## AlV8Nb3 (P3m1)
BEEF-vdW results
N(E) within ~0.4 eV of E_F: 1.166 states/eV per atom

## La5Mg6Sr (C2/m), neutral Mg-on-La antisite (Mg(La)) (site 3 of 3), periodic cell with 24 atoms
DFT (PBEsol) results
N(E) within ~0.4 eV of E_F: 1.034 states/eV per atom

## Al5Mo (R-3c), substitutional In impurity at the Mo site (In(Mo)), sublattice concentration 1/8
r2SCAN meta-GGA results
N(E) within ~0.4 eV of E_F: 0.330 states/eV per atom

## SnCu2Te3 (Cm), substitutional Bi impurity at the Cu site (Bi(Cu)), sublattice concentration 1/10
DFT-LDA results
N(E) within ~0.4 eV of E_F: 0.330 states/eV per atom

## AlCuRhTi (F-43m), substitutional Ga impurity at the Al site (Ga(Al)), sublattice concentration 1/8
OFR2 results
N(E) within ~0.4 eV of E_F: 0.676 states/eV per atom

## Mn2VNb (P4/mmm), substitutional Mg impurity at the Mn site (Mg(Mn)), 25% Mg-doped
HSE06 hybrid DFT results
N(E) within ~0.4 eV of E_F: 0.466 states/eV per atom

## C14 Ru2Y
HSE06 hybrid DFT results
N(E) within ~0.4 eV of E_F: 0.733 states/eV per atom

## ordered Sn0.6Si0.2Ge0.2 (Imm2)
r2SCAN meta-GGA results
N(E) within ~0.4 eV of E_F: 0.076 states/eV per atom
mixing energy relative to Sn3Si2 and Sn3Ge2 in the Imm2 structure: 1.744 meV per atom

## ordered RuPdSb0.5As0.5 (P-4m2)
DFT-LDA results
N(E) within ~0.4 eV of E_F: 0.578 states/eV per atom

## SnY2C (R-3m), neutral interstitial H atom (H(i)), periodic cell with 28 atoms
r2SCAN+SOC results
N(E) within ~0.4 eV of E_F: 0.295 states/eV per atom

## Pd2PtSc (P4/mmm), neutral Pd-on-Sc antisite (Pd(Sc)), periodic cell with 32 atoms
DFT (PBEsol) results
N(E) within ~0.4 eV of E_F: 0.819 states/eV per atom

## Au6La (C2/c)
DFT-LDA results
N(E) within ~0.4 eV of E_F: 0.375 states/eV per atom

## Al4Ni3Ru3Nb2 (P1), neutral Ru-on-Ni antisite (Ru(Ni)) (site 2 of 3), periodic cell with 36 atoms
WC results
N(E) within ~0.4 eV of E_F: 0.547 states/eV per atom

## Mn4NiPd19Ga4 (I4/mmm)
DFT (PBEsol) results
N(E) within ~0.4 eV of E_F: 0.840 states/eV per atom
degree of spin polarisation around E_F: 2.50 %
largest local spin magnetic moment μ_spin: 3.796 μ_B

## Zn2Ca2Sr (P4/mbm), substitutional Cd impurity at the Zn site (Cd(Zn)), sublattice concentration 1/12
HSE06 hybrid DFT results
N(E) within ~0.4 eV of E_F: 0.614 states/eV per atom

## Cu2SnS3 (Cm)
DFT (PBEsol) results
remark: doubtful: it relaxed to a cell whose proportions differ from the given one's by over 8%
N(E) within ~0.4 eV of E_F: 0.134 states/eV per atom

## WTa3S7Se (Cm), substitutional N impurity at the S site (N(S)) (site 6 of 7), sublattice concentration 1/21
rev-vdW-DF2 results
N(E) within ~0.4 eV of E_F: 0.463 states/eV per atom

## ordered W1.5Mo1.5Al (R32), substitutional Ga impurity at the Al site (Ga(Al)), sublattice concentration 1/8
mTASK results
N(E) within ~0.4 eV of E_F: 0.357 states/eV per atom

## Rh8MoTa (Cmmm)
AM05 results
N(E) within ~0.4 eV of E_F: 1.160 states/eV per atom

## Bi2La3S (P-3m1), substitutional C impurity at the S site (C(S)), sublattice concentration 1/4
DFT (PBEsol) results
N(E) within ~0.4 eV of E_F: 0.353 states/eV per atom

## GaZn8Au6 (R-3)
HSE06 hybrid DFT results
N(E) within ~0.4 eV of E_F: 0.225 states/eV per atom

## NiRh2MgN (P4/mmm), neutral missing Mg atom (v(Mg)), periodic cell with 30 atoms
r2SCAN meta-GGA results
N(E) within ~0.4 eV of E_F: 0.723 states/eV per atom

## Sc2Pd2Pb (P4/mbm), neutral Pb vacancy, 30-atom cell
r2SCAN meta-GGA results
N(E) within ~0.4 eV of E_F: 0.569 states/eV per atom

## ZnNb3 (Pm-3n), neutral interstitial C atom (C(i)), periodic cell with 32 atoms
SOGGA results
N(E) within ~0.4 eV of E_F: 1.067 states/eV per atom

## Ga3Co2Ti3 (P31m), neutral missing Co atom (v(Co)), periodic cell with 24 atoms
vdW-DF2 results
N(E) within ~0.4 eV of E_F: 0.694 states/eV per atom

## GaTa5Si2 (Fmmm)
HSE06 hybrid DFT results
N(E) within ~0.4 eV of E_F: 0.203 states/eV per atom

## Ga3La (P63/mmc), neutral La-on-Ga antisite (La(Ga)), periodic cell with 24 atoms
r2SCAN meta-GGA results
N(E) within ~0.4 eV of E_F: 0.382 states/eV per atom

## Y2PdAuAl4 (Amm2)
TPSS results
N(E) within ~0.4 eV of E_F: 0.304 states/eV per atom

## Ir6MoV (P-6m2), substitutional Cu impurity at the Ir site (Cu(Ir)) (site 2 of 2), 5.56% Cu-doped
r2SCAN meta-GGA results
N(E) within ~0.4 eV of E_F: 0.559 states/eV per atom

## Pd4Si (Fdd2), Ga substituting for Si, 1 in 6
TM results
N(E) within ~0.4 eV of E_F: 0.523 states/eV per atom

## Pd5TiSb (P4/mmm), neutral Pd-on-Sb antisite (Pd(Sb)), periodic cell with 28 atoms
DFT (PBEsol) results
N(E) within ~0.4 eV of E_F: 0.288 states/eV per atom

## Sc3CuZnCd2Si2 (Amm2)
r2SCAN meta-GGA results
N(E) within ~0.4 eV of E_F: 0.333 states/eV per atom
mixing energy relative to Sc3CuZn3Si2 and Sc3CuCd3Si2 in the P-62m structure: 4.281 meV per atom